{"compound": "NbVB", "space_group": "I4/mmm", "system": "(100)-oriented surface, 9.9 Å slab", "method": "r2SCAN", "surface formation energy [J/m2]": 3.40}
{"compound": "LaZnAl", "space_group": "C2/m", "method": "HSE06", "electronic DOS in a window of about ±0.2 eV centered on the Fermi energy [states/eV per atom]": 0.353}
{"compound": "TiNiCu4Al2", "space_group": "Pmmm", "system": "under +1% of biaxial strain in the (010) plane ({100} on the underlying tetragonal axes)", "method": "r2SCAN", "electronic DOS in a window of about ±0.4 eV centered on the Fermi energy [states/eV per atom]": 0.543}
{"compound": "Cu2CdSnSSe3", "space_group": "Cm", "system": "Cl substituting for Se (site 2 of 2), 1 in 12", "method": "PBEsol", "remark": "doubtful: the moment doesn't fit the electron count, so bands are partly filled on this k-mesh", "net magnetic moment of the simulation cell (spin only) [μ_B]": 0.879, "largest on-site spin moment [μ_B]": 0.103}
{"compound": "β-cristobalite SiO2", "space_group": "I-42d", "system": "Re substituting for Si, 1 in 16", "method": "HSE06", "calculated widest DOS gap near the Fermi level E_F [eV]": 3.286, "calculated occupied-unoccupied gap [eV]": 2.759, "net magnetic moment of the simulation cell (spin only) [μ_B]": 1, "experiment": "undoped SiO2 (amorphous, fused silica): band gap 9.0 eV (298 K)"}
{"compound": "Rh7Pt2", "space_group": "P-31m", "system": "(10-10)-oriented surface, 8.1 Å slab", "method": "r2SCAN", "electron work function [eV]": 4.80}
{"compound": "AuSn5Sb4", "space_group": "I4/mmm", "system": "(100) surface, 4.2 Å film", "method": "r2SCAN", "electron work function [eV]": 4.55}
{"compound": "Cu2Sn2P3Sb", "space_group": "C2", "method": "HSE06", "electronic DOS in a window of about ±0.4 eV centered on the Fermi energy [states/eV per atom]": 0.330}
{"compound": "Mn2NiPtS4O16", "space_group": "C2/m", "method": "PBEsol", "magnetization M [μB/atom]": 0.42}
{"compound": "BaCaNi2Si2", "space_group": "P4mm", "system": "potassium replacing barium (K_Ba), 1 in every 4 substituted", "method": "PBEsol+DMFT", "largest paramagnetic-state d-shell local moment at long times [μ_B]": 0.053, "maximum equal-time d-shell moment [μ_B]": 0.969}
{"compound": "Lu2Zr2O7 pyrochlore", "method": "PBEsol", "average volume per atom [Å³/atom]": 12.6}
{"compound": "BaSr2Zn", "system": "film with its surfaces parallel to the (110) planes, roughly 8 angstroms thick, using the ordered phase's crystallographic axes, outermost barium atoms replaced by potassium", "method": "optB88-vdW", "electronic DOS in a window of about ±0.2 eV centered on the Fermi energy [states/eV per atom]": 1.048}